Computed values

Calculations on the (1 0 0) face of In3Al2N2P3 (space group Imm2) (film thickness 7.5 Å) with GGA-PBEsol yield an ionization energy of 5.04 eV. With GGA-PBEsol, we obtain for neutral sulfur on the platinum site (S_Pt) (next to 1 S and 5 Se) in a sheet of ordered PtS0.5Se1.5 (cell size N_atoms = 24) an ionization energy of 5.35 eV. With HSE12, we obtain for the (1 0 0) face of SrMoO4 (space group Cmcm) (film thickness 7.6 Å) an ionization energy of 8.86 eV. Calculations on a nanosheet of Pb2GeBr6 (space group P-31m) (thickness 1 layer) with HSE03 yield an ionization energy of 7.17 eV. Calculations on the (10-10) surface of BaO (space group P63/mmc) (3.9 Å film) with HSE06 hybrid DFT yield an ionization energy of 3.69 eV. In experiments on BaO (Fm-3m), the ionisation energy is 5 eV (photoemission threshold). Calculations on the (010) surface of IrF4 (space group Fdd2) (14.3 Å film) with r2SCAN meta-GGA yield an ionization energy of 7.45 eV. Calculations on the (1 0 0) face of SrGaAlS4 (space group P4/nbm) (film thickness 11.0 Å) with LAK yield an ionization energy of 6.79 eV. With DFT-LDA, we obtain for the (11-20) face of BeHgS2 (space group R3m) (film thickness 7.5 Å) an ionization energy of 6.09 eV. With rMS-RPBEl, we obtain for the (100) surface of Si2CGe (space group C2) (12.0 Å film) an ionization energy of 4.88 eV. Calculations on the (0 0 1) face of K2ZnF4 (space group I4/mmm) (film thickness 13.0 Å) with HISS yield an ionization energy of 7.73 eV. Calculations on the (1 0 0) face of K2HOCl (space group P21/m) (film thickness 12.1 Å) with GGA-PBEsol yield an ionization energy of 4.44 eV. Calculations on a nanosheet of YFeF6 (space group C2/m) (thickness 1 layer) with HSE06 hybrid DFT yield an ionization energy of 10.34 eV. Calculations on the (1 0 0) face of Fr4TlBr5 (space group I4) (film thickness 11.3 Å) with HSE06 hybrid DFT yield an ionization energy of 5.84 eV. Calculations on the (0 1 0) face of BeZn3SeTe3 (space group Cm) (film thickness 8.3 Å) with HISS yield an ionization energy of 6.17 eV. Calculations on the (1 0 0) face of Mg2C3 (space group C2/m) (film thickness 4.7 Å) with r2SCAN+D3(BJ) yield an ionization energy of 4.39 eV. Calculations on the (1 1 0) face of PdTl2F6 (space group Fm-3m) (film thickness 12.1 Å) with r2SCAN meta-GGA yield an ionization energy of 7.67 eV. Calculations on the (0 1 0) face of InBNP (space group Cm) (film thickness 4.5 Å) with HSE06 hybrid DFT yield an ionization energy of 5.17 eV. With r2SCAN+rVV10, we obtain for a nanosheet of NiBi2F8 (space group C2/m) (thickness 1 layer) (remark: not the ground state) an ionization energy of 7.76 eV. Calculations on the (0 1 0) face of ordered In0.5GaAl0.5O3 (space group C2/c) (film thickness 9.0 Å) with vdW-DF2 yield an ionization energy of 7.06 eV. Calculations on a (100)-oriented slab of K2NaScF6 (approximately 12 Å thick, with Cl on the outermost F sites) with HISS yield an ionization energy of 8.99 eV. With r2SCAN+D3(BJ), we obtain for a nanosheet of AuPS2 (space group Pm) (thickness 1 layer) (remark: doubtful) an ionization energy of 4.99 eV. With SCAN, we obtain for a sheet of 2H-MoSSe (space group P63mc) (2 layers) (remark: doubtful) an ionization energy of 6.09 eV. With r2SCAN+D3(BJ), we obtain for the (11-20) surface of FrKCl2 (space group R-3m) (4.7 Å film) an ionization energy of 6.10 eV. With HSE06+D3, we obtain for a sheet of MgSn2O3 (space group Pmm2) (1 layer) (remark: doubtful) an ionization energy of 4.84 eV. Calculations on the (0 0 1) face of perovskite YScO3 (film thickness 8.1 Å) with GGA-PBEsol yield an ionization energy of 5.93 eV. With HSEsol, we obtain for the (11-20) surface of BaCa2Br6 (space group P-31m) (14.7 Å film) an ionization energy of 7.81 eV. Calculations on a (010)-oriented slab of SiS2 (approximately 12 Å thick, with Te on the outermost S sites) with HSE06 hybrid DFT yield an ionization energy of 6.34 eV. Calculations on the (1 0 0) face of NaLi2AgI4 (space group I-42m) (film thickness 16.5 Å) with DFT-LDA yield an ionization energy of 5.87 eV. With HSE06 hybrid DFT, we obtain for the (11-20) surface of PbSnTe2 (space group R-3m) (4.5 Å film) an ionization energy of 4.98 eV. With rSCAN, we obtain for the (0 1 0) face of NaLiTe (space group Pnma) (film thickness 6.8 Å) an ionization energy of 5.06 eV. With HSE06+D3, we obtain for a sheet of GaS2 (space group P-1) (3 layers) an ionization energy of 5.71 eV. With DFT-LDA, we obtain for the (1 0 0) face of YSc4N5 (space group I4/m) (film thickness 10.8 Å) an ionization energy of 3.86 eV.